hydrogen-terminated silicon (111) surface (one H per topmost atom) after replacing 7.8 hydrogen atoms per square nanometer with fluorine, recoil ejection of SiF from the surface, whole SiF group kicked along the outward surface normal, 3 Si–Si bonds to the surface, group's Si atom 1.61 Å below the topmost atom, 1.15 nm² cell, 0 K by r²SCAN+rVV10 on r²SCAN geometries (remark: the same calculation in r2SCAN missed its lab check on differences between elements' cohesive energies) => rigid separation energy of neutral SiF from the surface (no atoms relaxed) 6.26 eV